Simulation summary

C₁₅H₈BrCl₂FO [Pc]; r²SCAN+rVV10; me*: 8.10 mₑ
Rb₃K₃PuBr₈ [R3̄m]; r²SCAN+rVV10; me*: 0.39 mₑ
AgCrF₆ [P1̄]; r²SCAN+U; me*: 5.80 mₑ
Co(C₁₀H₈N₂)(C₂O₄) [C2]; r²SCAN+rVV10; me*: 6.10 mₑ
C₁₂H₁₀N₂O₄S [P1̄]; r²SCAN+rVV10; me*: 28.00 mₑ
KCdMnCl5 [C2/c]; r²SCAN+U+rVV10; me*: 0.59 mₑ
Sr3PbCl8 [I4/mmm]; r²SCAN+rVV10; me*: 1.10 mₑ
copper molybdate [P1̄]; DFT (r2SCAN); me*: 6.30 mₑ